Compound, Space group, Functional, Remark, Alloy formation enthalpy from the I4/mmm parent compounds K2OsO2Cl4 and K2OsO2Br4 [meV per atom]
OsK2O2Br2Cl2, Fmmm, MS0, doubtful: the cell and its end members may not have kept one structure, 1.516